Within r2SCAN, the TiTa₃Si₂ (021) surface (No. 65) is found to have a work function of 4.11 eV. Within r2SCAN, the BaHf₂ZrN₄ (0001) surface (No. 166) is found to have a work function of 2.81 eV. Within r2SCAN, the Ag₃As₂O₇ (10-1) surface (No. 14) is found to have a work function of 6.49 eV. the YRh₂B₂ (110) surface (No. 70) was studied in r2SCAN, where its work function equals 4.44 eV. the Ru₂AlSi (331) surface (No. 225) was studied in r2SCAN, where its work function equals 4.57 eV. the Nb₄O (301) surface (No. 139) was studied in r2SCAN, where its work function equals 3.77 eV. the NiCuZn₂ (101) surface (No. 59) (no spin) was studied in r2SCAN, where its work function equals 4.53 eV. the RuIr₃O₈ (013) surface (No. 71) was studied in r2SCAN, where its work function equals 5.69 eV. The (10-12) surface of YCo3B2 (P6/mmm) was studied in r2SCAN, where its work function equals 3.69 eV. Within r2SCAN, the YMgCu₄ (100) surface (No. 216) is found to have a work function of 3.84 eV. Within r2SCAN, the (021) surface of Y2Rh2Si (C2/c) is found to have a work function of 3.54 eV. Within r2SCAN, the (0001) surface of Zr3C2Sb2 (R-3m) is found to have a work function of 4.89 eV. Within r2SCAN+U, the Y₂Ni₂O₇ (110) surface (No. 227) (no spin) is found to have a work function of 3.62 eV. Within r2SCAN, the SrCu₂Si (100) surface (No. 63) is found to have a work function of 3.41 eV. Within r2SCAN, the (111) surface of Ni3Si (Pm-3m) (no spin) is found to have a work function of 5.08 eV. the Y₂Ir₃Al₉ (310) surface (No. 63) was studied in r2SCAN, where its work function equals 3.59 eV.